First-principles data

At the r2SCAN+rVV10 level, Zr2InGa (Cmmm) shows a DOS near E$_F$ (about ±0.4 eV) of 0.602 states/eV per atom.

According to DFT-LDA, TaNi2Al (Fm-3m) has a DOS near E$_F$ (about ±0.4 eV) of 0.595 states/eV per atom.

According to r2SCAN+D3(BJ), rhombohedral NbSe$_2$ (R$\bar{3}$m) has a DOS near E$_F$ (about ±0.4 eV) of 0.524 states/eV per atom.

According to r2SCAN meta-GGA, orthorhombic ScCoB$_2$ (Amm2) (remark: doubtful: it relaxed to a cell whose proportions differ from the given one's by over 8%) has a DOS near E$_F$ (about ±0.4 eV) of 0.487 states/eV per atom, a VRH shear modulus G of 69.25 GPa, an E$_{Hill}$ of 180.2 GPa, a maximum zone-centre vibrational frequency of the computational cell of 992.9 cm⁻¹, a Poisson's ratio (Hill) of 0.301 and a polycrystalline P-wave velocity of 7.409 km s⁻¹.

At the r2SCAN meta-GGA level, orthorhombic ZrTiTaVN$_2$ (Pma2) (2 + 2 superlattice) shows a DOS near E$_F$ (about ±0.4 eV) of 0.457 states/eV per atom.

At the DFT-LDA level, hexagonal ZrAuGa (P6$_3$/mmc) shows a DOS near E$_F$ (about ±0.4 eV) of 0.628 states/eV per atom.

At the OFR2 level, orthorhombic Nb$_5$V$_5$Pd$_2$ (Pmmm) (1 + 1 superlattice) shows a DOS near E$_F$ (about ±0.4 eV) of 1.161 states/eV per atom.

At the r2SCAN+rVV10 level, tetragonal Hf$_2$CrCd (P4/mmm) shows a DOS near E$_F$ (about ±0.4 eV) of 0.879 states/eV per atom.

At the OFR2 level, Sc8FeRuCo2 (P422) (1 + 1 superlattice) shows a DOS near E$_F$ (about ±0.4 eV) of 1.041 states/eV per atom.

At the WC level, cubic Zn$_2$Si (Fm$\bar{3}$m) shows a DOS near E$_F$ (about ±0.4 eV) of 0.229 states/eV per atom.

At the r2SCAN meta-GGA level, SbP5 (Cm) shows a DOS near E$_F$ (about ±0.4 eV) of 0.137 states/eV per atom.

At the GGA-PBEsol level, tetragonal ordered Zr$_{0.5}$Ti$_{0.5}$Al$_3$ (P4/nmm) (2 + 2 superlattice) shows a DOS near E$_F$ (about ±0.4 eV) of 0.326 states/eV per atom.

According to HSE06 hybrid DFT, hexagonal Nb$_2$Ir$_2$SiGe (P$\bar{6}$m2) has a DOS near E$_F$ (about ±0.4 eV) of 0.212 states/eV per atom.

At the GGA-PBEsol level, tetragonal BaPtInGe$_2$ (I4mm) shows a DOS near E$_F$ (about ±0.4 eV) of 0.346 states/eV per atom, a VRH shear modulus G of 37.59 GPa, an E$_{Hill}$ of 97.30 GPa, a single-crystal elastic constant C11 of 141.7 GPa, a single-crystal elastic constant C12 of 43.32 GPa and a single-crystal elastic constant C13 of 52.80 GPa.

At the HLE17 level, Zr2TaVN2 (P4mm) shows a DOS near E$_F$ (about ±0.4 eV) of 0.522 states/eV per atom.

According to BLYP, W4B3C3 (Amm2) (1 + 1 superlattice) (remark: doubtful: the cells may differ in a second way, such as a distortion that only some of them made, so their differences needn't come from the stated change) has a DOS near E$_F$ (about ±0.4 eV) of 0.372 states/eV per atom.

At the SCAN+rVV10 level, TiSnSe2S2 (P2/m) (2 + 2 superlattice) shows a DOS near E$_F$ (about ±0.4 eV) of 0.200 states/eV per atom.

At the r2SCAN meta-GGA level, W2C3 (Cmcm) shows a DOS near E$_F$ (about ±0.4 eV) of 0.318 states/eV per atom.

According to GGA-PBEsol, tetragonal MnFeNi$_4$Ga$_2$ (P4/mmm) has a DOS near E$_F$ (about ±0.4 eV) of 0.716 states/eV per atom, a spin polarization ratio near the Fermi energy of -40.40 % and a maximum spin magnetic moment on a single atom of 3.177 μB.

At the DFT-LDA level, orthorhombic YNiPtB$_2$C (Cmme) (1 + 1 superlattice) shows a DOS near E$_F$ (about ±0.4 eV) of 0.379 states/eV per atom.

At the HSEsol level, trigonal PdTeSe (P$\bar{3}$m1) (2 + 2 superlattice) shows a DOS near E$_F$ (about ±0.4 eV) of 0.346 states/eV per atom.

According to GGA-PBEsol, Ag5Pd5Sn2 (Pmmm) (1 + 1 superlattice) has a DOS near E$_F$ (about ±0.4 eV) of 0.323 states/eV per atom.

According to TM, CsCl-type PdAl has a DOS near E$_F$ (about ±0.4 eV) of 0.325 states/eV per atom.

At the HSE06 hybrid DFT level, Zr2TeSe (Pmc21) (1 + 1 superlattice) shows a DOS near E$_F$ (about ±0.4 eV) of 0.291 states/eV per atom.